CdHgSe2 in P-4m2 by PBEsol+D3(BJ) → volume per atom 27.4 Å^3/atom